Computed values

Ni₃CuV₄ in Fmm2 (+0.75% (001) biaxial strain) was studied in PET-OMAD-S (machine-learned potential), where its energy relative to the unstrained structure equals 1.405 meV/atom and its mean in-plane stress (negative in compression) equals 2.584 GPa.